Computed values

Formula & Case & Method & Remark & Result \\
\hline
low-density a-InGaZnO$_4$ model with ρ = 5.53 g·cm⁻³ & O atom (bonded to 1 Ga and 3 Zn at 1.87 to 2.08 Å), pristine, quenched model 1 & r²SCAN with semicore states & such values missed their lab check; a learned potential made the glass & quadrupole coupling C_Q of ¹⁷O -1.26 MHz \\
amorphous 3:2:1 indium-gallium-zinc oxide & O atom (bonded to 3 In and 1 Ga at 1.94 to 2.36 Å), pristine, quenched model 2 & LAK on r²SCAN geometries & such values missed their lab check; a learned potential made the glass & quadrupole coupling C_Q of ¹⁷O 3.12 MHz \\
indium zinc oxide (amorphous, 1 In per 3 Zn) & O atom (bonded to 3 In and 1 Zn; to 3 In and 2 Zn without the defect; 2.98 Å from the defect) at interstitial H (charge -1; as H on metal; nearest metals Zn at 1.7 Å, Zn at 1.7 Å, Zn at 2.9 Å, In at 2.9 Å and Zn at 3.1 Å) & HSE06 on r²SCAN geometries & such values missed their lab check; a learned potential made the glass; usually not the lowest form at this charge & quadrupole coupling C_Q of ¹⁷O 1.58 MHz \\
amorphous 2:2:1 indium-gallium-zinc oxide & O atom (bonded to 3 In at 2.08 to 2.09 Å), pristine, quenched model 2 & r²SCAN with semicore states & such values missed their lab check; a learned potential made the glass & quadrupole coupling C_Q of ¹⁷O 5.61 MHz \\
amorphous In-Ga oxide (In:Ga = 1:1) & O atom (bonded to 1 In and 2 Ga at 1.86 to 2.13 Å), defect-free, quenched sample 1 & HSE06 on r²SCAN geometries & such values missed their lab check; a learned potential made the glass & quadrupole coupling C_Q of ¹⁷O 4.98 MHz \\
amorphous Ga-Zn oxide (Ga:Zn = 5:1) & O atom (bonded to 3 Ga; 3.39 Å from the defect) at an O vacancy holding one H (charge -1; as H on metal; the missing O was bonded to 2 Ga and 1 Zn; nearest metals Ga at 1.2 Å, Ga at 1.8 Å, Zn at 2.5 Å, Ga at 3.3 Å and Ga at 3.3 Å) & DFT (r2SCAN) & such values missed their lab check; a learned potential made the glass; metals trap two of the electrons, and in HSE06 such forms are almost never as stable as charge +1 & quadrupole coupling C_Q of ¹⁷O 5.89 MHz; field-gradient asymmetry η 0.33 \\
amorphous In-Ga-Zn oxide (In:Ga:Zn = 1:2:1) & O atom (bonded to 1 In, 1 Ga and 1 Zn at 1.80 to 2.06 Å), defect-free, quenched sample 3 & DFT (r2SCAN) & such values missed their lab check; a learned potential made the glass & quadrupole coupling C_Q of ¹⁷O 5.23 MHz; field-gradient asymmetry η 0.14 \\
amorphous In2O3 & O atom (bonded to 3 In; to 4 In without the defect; 2.58 Å from the defect) at an O vacancy holding one H (charge +1; as H on metal; the missing O was bonded to 4 In; nearest metals In at 1.8 Å, In at 2.6 Å, In at 2.6 Å, In at 3.6 Å and In at 3.6 Å) & LAK on r²SCAN geometries & such values missed their lab check; a learned potential made the glass; includes a lasting rearrangement of the glass; the sign means little, as η is near 1 & quadrupole coupling C_Q of ¹⁷O -3.42 MHz \\
amorphous 1:3:2 indium-gallium-zinc oxide & O atom (bonded to 1 In, 2 Ga and 1 Zn; 2.65 Å from the defect) at an O vacancy holding two H (charge +2; as one H on metal and a hydroxyl; the missing O was bonded to 2 In, 1 Ga and 1 Zn; nearest metals Ga at 1.7 Å, In at 2.2 Å, Zn at 2.6 Å, In at 2.7 Å and Ga at 3.7 Å) & HSE06 on r²SCAN geometries & such values missed their lab check; a learned potential made the glass & quadrupole coupling C_Q of ¹⁷O -1.62 MHz \\
amorphous 1:1:2 indium-gallium-zinc oxide & O atom (bonded to 1 Ga and 3 Zn at 1.87 to 2.07 Å), pristine, quenched model 3 & LAK on r²SCAN geometries & such values missed their lab check; a learned potential made the glass & quadrupole coupling C_Q of ¹⁷O -2.63 MHz \\
gallium zinc oxide (amorphous, 1 Ga per 2 Zn) & O atom (bonded to 1 Ga and 3 Zn; 2.58 Å from the defect) at an O vacancy holding one H (charge -1; as H on metal; the missing O was bonded to 4 Zn; nearest metals Zn at 1.6 Å, Zn at 1.8 Å, Zn at 1.9 Å, Zn at 2.1 Å and Zn at 2.9 Å) & LAK on r²SCAN geometries & such values missed their lab check; a learned potential made the glass; it may ionize in a larger cell; metals trap two of the electrons, and in HSE06 such forms are almost never as stable as charge +1 & quadrupole coupling C_Q of ¹⁷O -3.20 MHz \\
a-Ga$_2$O$_3$ & O atom (bonded to 3 Ga; 3.65 Å from the defect) at interstitial H (charge +1; as a hydroxyl; nearest metals Ga at 2.3 Å, Ga at 2.6 Å, Ga at 2.7 Å, Ga at 2.8 Å and Ga at 2.9 Å) & DFT (r2SCAN) & such values missed their lab check; a learned potential made the glass; includes a lasting rearrangement of the glass & quadrupole coupling C_Q of ¹⁷O 5.42 MHz; field-gradient asymmetry η 0.69 \\
amorphous 1:3:6 indium-gallium-zinc oxide & O atom (bonded to 2 Ga and 1 Zn; 2.97 Å from the defect) at an O vacancy (charge 0; the missing O was bonded to 1 Ga and 3 Zn; nearest metals Zn at 2.1 Å, Zn at 2.1 Å, Zn at 2.5 Å, Ga at 2.6 Å and Ga at 3.1 Å) & HSE06 on r²SCAN geometries & such values missed their lab check; a learned potential made the glass & quadrupole coupling C_Q of ¹⁷O 4.54 MHz \\
indium gallium oxide (amorphous, 2 In per 1 Ga) & O atom (bonded to 4 In; 3.77 Å from the defect) at an O vacancy (charge +2; the missing O was bonded to 2 In and 1 Ga; nearest metals Ga at 1.8 Å, In at 2.5 Å, In at 2.6 Å, In at 2.9 Å and In at 3.4 Å) & HSE06 on r²SCAN geometries & such values missed their lab check; a learned potential made the glass; includes a lasting rearrangement of the glass & quadrupole coupling C_Q of ¹⁷O 3.13 MHz \\